Relaxed structures from a DFT study of these cases:
- a regular Si-Si bond with added NH near the interface of Si4O5N2 on Si(001)
- a regular Si-Si bond near the interface of Si4O5N2 on Si(001)

They can include metastable forms and reference structures, such as a clean host or a free molecule. Learned potentials proposed many of the starting structures, and made any amorphous part.

A periodic cell (H7N23O54Si154), relaxed in HSE06:
238
Lattice="11.5491 0 0 0 11.5491 0 -0.5436 -0.5228 28.8671" pbc="T T T"
O 10.89 7.271 0.142
Si 9.203 4.047 0.272
O 0.427 11.182 0.331
O 3.327 11.266 0.367
N 9.3 2.412 0.631
O 5.163 6.048 0.575
Si 4.58 7.557 0.646
Si 10.345 11.169 0.6
Si 2.174 3.578 0.66
Si 4.971 11.259 0.651
Si 5.171 3.307 0.778
Si 9.444 7.35 0.981
Si 2.285 7.568 1.041
Si 1.869 11.284 1.153
O 5.567 8.072 1.833
Si 9.58 1.428 2.01
Si 5.459 5.239 2.013
Si 9.563 9.409 2.019
Si 5.501 1.484 2.117
Si 1.818 5.511 2.057
Si 1.843 1.796 2.208
Si 9.378 5.405 2.18
Si 5.561 9.652 2.307
Si 1.849 9.378 2.436
Si 7.567 1.614 3.35
Si 7.397 5.535 3.394
Si 11.399 5.5 3.411
Si 7.626 9.592 3.431
Si 11.404 1.793 3.468
Si 3.669 5.549 3.522
Si 3.705 1.706 3.612
Si 11.362 9.388 3.556
Si 3.726 9.533 3.772
Si 7.501 3.593 4.746
Si 7.509 7.536 4.709
Si 11.358 7.426 4.828
Si 11.377 11.386 4.823
Si 3.709 3.659 4.914
Si 11.389 3.664 4.874
Si 3.718 7.482 4.902
Si 7.557 11.401 4.892
Si 3.651 11.432 5.053
Si 9.411 7.485 6.149
Si 5.649 3.633 6.225
Si 1.759 3.659 6.243
Si 9.42 3.664 6.171
Si 1.743 7.486 6.197
Si 5.657 7.504 6.204
Si 9.482 11.401 6.219
Si 1.685 11.392 6.272
Si 5.638 11.372 6.267
Si 1.718 9.431 7.545
Si 9.448 9.435 7.523
Si 5.629 1.733 7.609
Si 1.73 1.751 7.615
Si 9.459 1.76 7.582
Si 1.757 5.593 7.596
Si 5.653 5.582 7.57
Si 9.424 5.589 7.554
Si 5.613 9.427 7.578
Si 3.68 1.726 8.929
Si 3.705 5.603 8.933
Si 11.36 5.604 8.934
Si 3.647 9.452 8.89
Si 7.541 9.46 8.921
Si 11.363 9.456 8.909
Si 7.541 1.732 8.953
Si 11.371 1.755 8.963
Si 7.539 5.599 8.961
Si -0.171 -0.186 10.312
Si 7.527 -0.185 10.326
Si 3.687 3.649 10.27
Si -0.171 3.671 10.299
Si 7.525 3.655 10.284
Si -0.17 7.562 10.278
Si 3.659 7.564 10.273
Si 7.534 7.556 10.289
Si 3.659 11.352 10.287
Si 1.772 3.642 11.639
Si 9.441 3.627 11.619
Si 5.601 3.663 11.632
Si 5.585 7.643 11.617
Si 9.466 7.593 11.632
Si 1.764 -0.189 11.689
Si 5.566 -0.179 11.664
Si 9.46 -0.171 11.684
Si 1.744 7.541 11.665
Si 9.484 5.6 12.838
Si 5.537 5.676 12.843
Si 5.563 1.741 13.018
Si 1.754 5.571 12.965
Si 1.745 1.742 13.058
Si 9.444 1.747 13.055
Si 1.8 9.45 13.085
Si 5.616 9.51 13.115
Si 9.448 9.483 13.078
Si 7.516 5.767 14.029
Si -0.215 5.432 14.248
Si 3.695 5.662 14.302
Si -0.185 1.708 14.438
Si 7.481 1.716 14.379
Si 3.672 1.805 14.432
Si -0.156 9.418 14.405
Si 3.71 9.452 14.526
Si 7.555 9.622 14.517
Si 7.327 3.856 15.274
Si -0.128 7.357 15.526
Si 7.529 7.538 15.574
Si 3.605 3.803 15.739
Si -0.19 -0.229 15.808
Si 3.727 -0.103 15.812
Si -0.271 3.614 15.831
Si 3.736 7.462 15.859
Si 7.616 -0.012 16.06
Si 9.057 3.861 16.744
Si 5.616 4.449 16.777
Si 9.479 7.072 16.766
Si 5.781 6.797 16.935
Si 1.689 6.874 16.915
Si 1.741 0.199 17.015
H 1.727 1.699 17
Si 1.696 4.373 17.054
Si 5.566 -0.028 17.309
N 9.277 5.425 17.417
Si 9.677 -0.023 17.478
O 8.283 2.757 17.76
O 1.394 7.842 18.216
O 5.344 10.13 18.208
O 6.026 3.961 18.323
N 5.633 1.359 18.42
N 9.752 7.638 18.399
O 9.483 10.237 18.442
O 10.222 1.127 18.547
O 1.961 3.723 18.544
O 6.283 6.985 18.49
Si 6.883 2.611 18.591
Si 9.678 6.018 18.949
Si 1.83 -0.032 19.35
Si 9.383 8.946 19.404
O 11.108 5.46 19.465
N 3.544 -0.083 19.607
O 3.412 8.687 19.572
Si 4.415 9.964 19.552
Si 1.807 8.386 19.673
Si 4.521 1.341 19.781
N 1.027 1.504 19.948
Si 7.126 7.092 19.874
Si 10.852 1.328 20.05
Si 1.902 3.058 20.024
N 7.791 8.695 19.992
N 1.178 10.002 20.027
O 7.383 2.352 20.097
N 8.466 5.954 20.128
N 3.465 2.544 20.559
O 1.347 7.12 20.666
O 10.373 9.031 20.739
O 7.546 -0.261 20.78
Si 0.427 5.73 20.812
O 5.41 9.738 20.804
O 10.602 -0.009 20.908
O 10.135 2.487 20.937
H 6.125 6.88 20.921
O 1.303 4.318 20.965
Si 7.014 9.783 21.043
Si 7.025 1.217 21.217
Si -0.101 10.195 21.163
N 5.348 1.182 21.325
Si 8.997 5.686 21.736
N 10.732 5.932 22.022
H 2.886 0.549 22.079
Si 3.866 1.637 22.06
O 8.63 4.188 22.221
Si 9.221 2.691 22.286
O 7.949 1.69 22.451
O 8.071 6.735 22.557
O 7.335 9.328 22.574
O 0.557 10.373 22.645
O 5.627 7.533 23.343
Si 7.219 7.886 23.3
O 3.955 2.07 23.629
O 10.082 2.457 23.622
H 1.274 4.845 23.677
Si 10.943 6.235 23.707
O 10.777 7.808 24.102
Si 1.007 10.923 24.129
O 2.508 -0.023 24.346
H 7.073 4.439 24.316
N 0.861 5.554 24.265
O 3.232 8.205 24.315
O 9.625 5.599 24.43
O 0.032 0.577 24.561
Si 4.703 7.61 24.666
Si 3.577 1.076 24.9
N 7.813 7.833 24.902
Si 10.507 1.696 24.976
N 7.082 5.039 25.127
N 0.878 9.543 25.122
O 4.573 6.115 25.316
Si 8.362 6.17 25.279
O 4.903 0.315 25.436
Si 10.916 8.809 25.375
Si 2.209 8.581 25.534
O 9.791 9.956 25.507
O 9.301 0.963 25.783
N 5.373 8.695 25.825
O -0.423 2.822 25.941
Si 1.359 5.634 25.913
Si 7.054 8.905 26.042
O 3.007 1.996 26.1
Si 5.699 5.232 26.113
N 7.288 10.631 26.068
O 1.852 7.144 26.19
O 2.437 4.511 26.348
Si 8.925 11.04 26.352
Si 5.93 -0.007 26.67
N 5.034 3.762 26.728
O 2.962 9.453 26.653
O 10.924 7.98 26.755
N 0.019 5.348 26.937
N 8.86 6.272 26.891
Si 3.364 3.339 26.969
Si 4.451 9.168 27.182
O 6.472 1.404 27.273
Si -0.392 3.722 27.278
O 6.255 6.153 27.339
Si 10.453 6.564 27.398
O 7.446 8.446 27.559
Si 6.03 2.875 27.851
Si 7.606 6.85 27.906
N 5.106 10.599 27.898
O 9.77 3.869 28.035
O 9.211 10.964 27.962
O 4.351 7.965 28.243
O 0.584 2.945 28.293
O 7.31 3.768 28.257
H 1.194 7.289 28.565
H 8.706 1.324 28.657
N 3.147 3.007 28.686

A periodic cell (H7N23O54Si154, charge -2), relaxed in HSE06:
238
Lattice="11.5491 0 0 0 11.5491 0 -0.5436 -0.5228 28.8671" pbc="T T T"
Si 9.094 3.667 0.186
O 10.923 7.271 0.171
N 7.353 3.816 0.342
O 0.388 11.273 0.295
O 3.273 11.314 0.342
Si 10.297 11.371 0.524
Si 4.91 11.25 0.632
Si 2.237 3.553 0.671
O 5.193 6.007 0.699
Si 4.556 7.489 0.712
Si 9.482 7.329 1.039
Si 2.258 7.547 1.079
Si 1.815 11.337 1.145
H 6.831 3.885 1.196
Si 4.527 3.394 1.41
Si 9.589 1.812 1.71
O 5.546 8.117 1.838
Si 9.542 9.505 1.951
Si 5.557 1.483 2.056
Si 9.366 5.319 2.145
Si 1.768 5.48 2.063
Si 1.806 1.828 2.216
Si 5.434 5.332 2.213
Si 5.504 9.69 2.324
Si 1.812 9.412 2.412
Si 7.634 1.719 3.205
Si 11.325 1.837 3.372
Si 7.452 5.631 3.441
Si 11.341 5.555 3.408
Si 7.613 9.649 3.394
Si 3.712 1.729 3.537
Si 11.316 9.44 3.527
Si 3.579 5.646 3.577
Si 3.668 9.587 3.787
Si 7.5 3.646 4.712
Si 7.496 7.621 4.727
Si 7.591 -0.046 4.797
Si 11.369 3.689 4.829
Si 11.335 7.479 4.818
Si 11.338 11.45 4.775
Si 3.692 3.684 4.863
Si 3.656 7.561 4.954
Si 3.64 -0.051 5.056
Si 9.414 3.691 6.145
Si 1.653 -0.107 6.241
Si 9.467 -0.112 6.197
Si 1.744 3.674 6.204
Si 5.632 3.665 6.182
Si 9.399 7.545 6.154
Si 1.689 7.557 6.226
Si 5.635 7.569 6.203
Si 5.664 11.43 6.208
Si 5.64 5.617 7.535
Si 9.412 5.621 7.529
Si 1.684 9.502 7.549
Si 9.436 9.485 7.525
Si 1.713 1.787 7.6
Si 5.623 1.771 7.579
Si 9.45 1.794 7.565
Si 1.734 5.617 7.564
Si 5.622 9.497 7.555
Si 3.674 1.753 8.905
Si 7.531 1.762 8.936
Si 3.69 5.632 8.901
Si 7.525 5.626 8.937
Si 11.347 5.629 8.916
Si 3.642 9.508 8.862
Si 7.534 9.495 8.921
Si 11.344 9.504 8.921
Si 11.36 1.785 8.954
Si 3.681 3.677 10.248
Si 3.656 7.601 10.238
Si 3.656 -0.161 10.28
Si 7.521 -0.152 10.322
Si -0.182 -0.146 10.323
Si -0.179 3.7 10.291
Si 7.519 3.683 10.271
Si -0.177 7.588 10.264
Si 7.528 7.579 10.275
Si 9.434 3.648 11.614
Si 1.771 3.663 11.628
Si 5.593 3.686 11.62
Si 1.746 7.564 11.644
Si 9.462 7.607 11.621
Si 5.577 7.662 11.598
Si 1.763 -0.163 11.687
Si 5.561 -0.155 11.661
Si 9.45 -0.144 11.688
Si 9.484 5.618 12.838
Si 5.535 5.697 12.835
Si 5.561 1.763 13.014
Si 1.759 5.593 12.954
Si 1.748 1.763 13.056
Si 9.441 1.77 13.058
Si 1.802 9.465 13.074
Si 5.615 9.524 13.104
Si 9.447 9.496 13.069
Si 7.513 5.779 14.028
Si -0.208 5.445 14.244
Si 3.698 5.675 14.303
Si -0.182 1.718 14.438
Si 7.479 1.731 14.381
Si 3.674 1.816 14.435
Si -0.153 9.423 14.396
Si 3.713 9.457 14.521
Si 7.556 9.625 14.511
Si 7.333 3.869 15.28
Si -0.12 7.366 15.53
Si 7.535 7.544 15.582
Si 3.616 3.813 15.741
Si -0.185 -0.228 15.805
Si 3.732 -0.101 15.811
Si -0.259 3.623 15.829
Si 3.745 7.469 15.868
Si 7.621 -0.012 16.052
Si 9.071 3.867 16.741
Si 5.628 4.448 16.792
Si 9.489 7.077 16.772
Si 5.794 6.796 16.95
Si 1.696 6.879 16.923
Si 1.746 0.182 17.022
H 1.731 1.682 17.028
Si 1.71 4.372 17.06
Si 5.576 -0.039 17.304
N 9.298 5.428 17.421
Si 9.683 -0.033 17.476
O 8.3 2.758 17.757
O 1.398 7.841 18.231
O 5.364 10.118 18.207
O 6.042 3.945 18.336
N 5.646 1.347 18.415
N 9.767 7.637 18.408
O 10.241 1.119 18.54
O 1.987 3.704 18.544
O 6.31 6.97 18.504
O 9.477 10.234 18.45
Si 6.903 2.593 18.59
Si 9.709 6.014 18.954
Si 1.849 -0.055 19.36
Si 9.391 8.941 19.416
O 11.143 5.461 19.465
N 3.565 -0.101 19.603
O 3.428 8.672 19.569
Si 4.436 9.947 19.552
Si 1.823 8.373 19.69
Si 4.545 1.323 19.783
N 1.05 1.486 19.947
Si 7.156 7.063 19.89
Si 10.874 1.317 20.041
Si 1.93 3.036 20.025
N 7.807 8.671 20.015
O 7.418 2.3 20.084
N 8.503 5.932 20.136
N 1.201 9.987 20.06
N 3.487 2.515 20.568
O 1.375 7.1 20.677
O 10.387 9.024 20.745
O 7.569 -0.306 20.824
Si 0.455 5.706 20.825
O 5.423 9.714 20.807
O 10.614 -0.021 20.891
O 10.164 2.479 20.925
H 6.15 6.836 20.929
O 1.333 4.295 20.96
Si 7.024 9.741 21.082
Si 7.059 1.185 21.226
Si -0.092 10.189 21.186
N 5.38 1.16 21.32
Si 9.033 5.657 21.75
N 10.77 5.877 22.036
H 2.921 0.495 22.066
Si 3.894 1.588 22.069
O 8.652 4.157 22.213
Si 9.267 2.671 22.292
O 7.991 1.669 22.448
O 8.104 6.715 22.544
O 7.318 9.265 22.607
O 0.522 10.382 22.676
Si 7.229 7.814 23.336
O 5.641 7.438 23.359
O 3.989 1.999 23.635
O 10.157 2.438 23.604
H 1.209 4.627 23.743
Si 10.986 6.137 23.74
O 10.837 7.715 24.107
Si 0.984 10.896 24.182
O 2.485 -0.048 24.34
N 0.874 5.398 24.302
O 3.236 8.079 24.315
H 7.182 4.302 24.381
O 9.642 5.529 24.425
O 0.036 0.558 24.652
Si 4.71 7.49 24.686
Si 3.598 1 24.912
N 7.832 7.752 24.929
Si 10.444 1.652 24.998
N 7.12 5.001 25.101
N 0.879 9.476 25.12
O 4.617 6 25.344
Si 8.405 6.094 25.317
O 4.88 0.136 25.384
Si 10.916 8.731 25.382
O 9.17 0.832 25.544
Si 2.193 8.468 25.521
O 9.769 9.858 25.468
N 5.366 8.562 25.849
Si 1.392 5.485 25.962
O 3.112 1.938 26.118
O 10.903 2.746 26.07
Si 5.77 5.141 26.135
Si 7.041 8.801 26.074
N 7.234 10.525 26.072
O 1.818 7.032 26.157
Si 8.873 10.97 26.271
O 2.562 4.437 26.354
Si 5.827 -0.181 26.689
N 5.221 3.633 26.735
O 10.933 7.893 26.75
O 2.943 9.315 26.654
N 8.909 6.164 26.927
Si 3.524 3.268 27.006
N 0.043 5.231 26.996
Si 4.416 8.99 27.207
O 8.079 2.822 27.365
Si -0.409 3.616 27.425
O 6.335 6.017 27.385
Si 10.499 6.481 27.446
O 6.079 1.194 27.458
Si 6.474 2.756 27.634
O 7.463 8.346 27.573
O 9.223 10.976 27.847
N 5.052 10.406 27.91
Si 7.663 6.761 27.961
O 0.748 2.825 28.202
O 4.305 7.755 28.209
O 9.973 3.801 28.503
H 1.23 7.289 28.578
N 3.25 3.033 28.679

A periodic cell (H6N22O54Si154), relaxed in r2SCAN:
236
Lattice="11.5491 0 0 0 11.5491 0 -0.5436 -0.5228 28.8671" pbc="T T T"
O 10.89 7.262 0.145
O 0.425 11.338 0.344
Si 5.128 4.492 0.398
O 3.356 11.394 0.406
Si 9.327 3.824 0.533
Si 4.521 7.529 0.525
Si 10.327 11.41 0.538
Si 2.25 3.573 0.589
Si 5.001 11.469 0.653
Si 9.448 7.413 0.99
Si 2.268 7.554 1.058
Si 1.876 11.366 1.169
O 5.618 8.026 1.634
Si 9.598 1.777 1.838
Si 1.828 5.471 2.047
Si 9.572 9.53 1.97
Si 1.905 1.855 2.234
Si 9.374 5.465 2.219
Si 5.589 9.592 2.241
Si 5.593 1.877 2.27
Si 1.835 9.4 2.387
Si 5.53 4.41 2.583
Si 7.677 1.647 3.372
Si 11.409 1.835 3.418
Si 11.412 5.491 3.433
Si 7.635 9.521 3.402
Si 7.47 5.388 3.541
Si 11.358 9.403 3.523
Si 3.631 5.363 3.606
Si 3.732 1.682 3.686
Si 3.743 9.43 3.701
Si 7.504 7.477 4.725
Si 11.377 7.433 4.813
Si 7.619 11.356 4.842
Si 11.395 11.399 4.783
Si 7.621 3.505 4.905
Si 11.399 3.647 4.9
Si 3.743 7.388 4.876
Si 3.695 11.33 5.015
Si 3.642 3.559 5.072
Si 9.431 7.436 6.148
Si 1.763 7.442 6.184
Si 5.66 7.466 6.215
Si 1.713 11.349 6.235
Si 5.685 11.345 6.232
Si 9.516 11.354 6.211
Si 5.667 3.586 6.269
Si 9.501 3.603 6.292
Si 1.708 3.592 6.35
Si 1.736 9.393 7.529
Si 9.472 9.39 7.522
Si 5.642 1.676 7.626
Si 9.495 1.675 7.635
Si 5.667 5.547 7.592
Si 1.752 5.569 7.625
Si 9.456 5.566 7.597
Si 5.636 9.406 7.566
Si 1.727 1.661 7.656
Si 3.693 1.676 8.947
Si 3.713 5.57 8.947
Si -0.163 9.403 8.913
Si 3.664 9.427 8.882
Si 7.56 9.422 8.921
Si -0.16 1.665 9.019
Si 7.554 1.681 8.973
Si 7.554 5.568 8.982
Si 11.377 5.579 8.982
Si -0.156 3.619 10.314
Si 3.695 3.609 10.278
Si 7.536 3.614 10.295
Si -0.155 7.532 10.312
Si 3.673 7.539 10.276
Si 7.545 7.526 10.303
Si 3.669 11.308 10.305
Si 7.536 11.316 10.344
Si -0.159 11.287 10.355
Si 5.608 3.629 11.643
Si 9.451 3.586 11.632
Si 5.594 7.613 11.628
Si 1.784 3.6 11.655
Si 1.765 7.511 11.683
Si 9.473 7.561 11.654
Si 1.779 11.312 11.717
Si 5.574 11.33 11.68
Si 9.464 11.326 11.709
Si 5.542 5.645 12.857
Si 9.488 5.562 12.851
Si 5.567 1.706 13.029
Si 1.763 5.534 12.976
Si 1.752 1.701 13.076
Si 9.45 1.706 13.069
Si 1.815 9.409 13.111
Si 9.45 9.442 13.106
Si 5.62 9.475 13.133
Si 7.521 5.734 14.046
Si -0.21 5.397 14.259
Si 3.698 5.631 14.319
Si 7.484 1.684 14.391
Si -0.148 9.381 14.421
Si -0.18 1.671 14.454
Si 3.678 1.771 14.45
Si 7.556 9.589 14.537
Si 3.72 9.422 14.551
Si 7.324 3.821 15.29
Si -0.129 7.324 15.538
Si 7.523 7.51 15.593
Si -0.184 -0.268 15.823
Si 3.735 -0.135 15.835
Si -0.27 3.58 15.846
Si 3.606 3.77 15.758
Si 3.729 7.436 15.88
Si 7.62 -0.044 16.072
Si 9.059 3.832 16.756
Si 5.615 4.42 16.797
Si 9.477 7.053 16.777
Si 5.769 6.771 16.948
Si 1.68 6.854 16.938
Si 1.744 0.157 17.036
H 1.733 1.656 17.036
Si 1.693 4.35 17.069
Si 5.578 -0.062 17.326
N 9.263 5.402 17.421
Si 9.679 -0.053 17.481
O 8.292 2.735 17.786
O 1.371 7.837 18.228
O 5.354 10.096 18.231
O 6.031 3.945 18.349
N 5.643 1.333 18.434
N 9.754 7.613 18.414
O 10.231 1.112 18.531
O 6.253 6.965 18.509
O 9.479 10.219 18.462
Si 6.889 2.591 18.611
O 1.959 3.7 18.559
Si 9.667 5.989 18.954
Si 1.827 -0.06 19.37
Si 9.372 8.92 19.417
O 11.101 5.421 19.458
N 3.544 -0.11 19.622
O 3.401 8.661 19.588
Si 4.414 9.933 19.572
Si 1.791 8.368 19.691
Si 4.524 1.315 19.79
Si 7.104 7.069 19.886
Si 10.843 1.319 20.041
N 1.023 1.48 19.964
Si 1.898 3.033 20.038
N 7.777 8.669 19.999
O 7.383 2.343 20.122
N 8.445 5.927 20.128
N 1.163 9.983 20.053
N 3.466 2.524 20.562
O 1.332 7.093 20.674
O 7.545 -0.279 20.766
Si 0.413 5.7 20.812
O 10.351 9.012 20.762
O 5.405 9.711 20.83
O 10.569 -0.015 20.902
O 10.121 2.501 20.898
H 6.111 6.854 20.939
O 1.293 4.291 20.98
Si 7.015 9.767 21.052
Si 7.03 1.195 21.233
Si -0.131 10.189 21.173
N 5.351 1.157 21.343
Si 8.973 5.671 21.737
N 10.709 5.91 22.008
H 2.885 0.525 22.077
Si 3.861 1.617 22.061
O 8.597 4.176 22.23
Si 9.225 2.689 22.263
O 7.976 1.659 22.459
O 8.063 6.733 22.566
O 7.362 9.333 22.587
O 0.512 10.388 22.658
O 5.62 7.574 23.35
Si 7.223 7.892 23.318
O 3.925 2.066 23.625
O 10.14 2.479 23.567
H 1.236 4.863 23.692
Si 10.923 6.258 23.681
O 10.722 7.841 24.027
Si 0.976 10.921 24.142
H 7.102 4.453 24.247
O 2.495 -0.06 24.332
N 0.84 5.604 24.257
O 3.198 8.21 24.32
O 9.636 5.606 24.441
O 0.034 0.595 24.605
Si 4.683 7.646 24.668
Si 3.558 1.046 24.878
Si 10.474 1.711 24.944
N 7.802 7.828 24.93
N 7.091 5.043 25.066
N 0.827 9.53 25.118
O 4.576 6.144 25.306
Si 8.367 6.158 25.288
Si 10.86 8.801 25.335
O 4.905 0.314 25.4
Si 2.167 8.587 25.537
O 9.749 9.962 25.464
O 9.209 0.977 25.647
N 5.341 8.73 25.835
Si 1.338 5.634 25.906
O 11.002 2.836 25.962
Si 5.705 5.224 26.041
O 2.972 1.953 26.082
Si 7.026 8.91 26.06
N 7.255 10.641 26.084
O 2.452 4.497 26.177
O 1.829 7.148 26.217
Si 8.892 -0.477 26.289
N 5.074 3.719 26.583
O 2.909 9.538 26.605
Si 5.894 0.013 26.671
O 10.87 7.921 26.689
Si 3.37 3.34 26.839
N 8.86 6.183 26.913
N 0.032 5.287 26.987
Si 4.385 9.245 27.165
Si -0.354 3.642 27.34
O 6.295 6.065 27.324
O 6.324 1.4 27.385
Si 10.452 6.517 27.404
O 7.43 8.412 27.563
O 9.249 -0.506 27.875
Si 6.059 2.937 27.865
Si 7.612 6.815 27.915
N 5.062 10.653 27.892
O 0.739 2.793 28.168
O 4.224 8.053 28.204
O 7.531 3.415 28.351
O 9.97 3.659 28.367
N 3.191 3.184 28.577
H 1.176 7.209 28.57
O 4.326 5.537 28.857
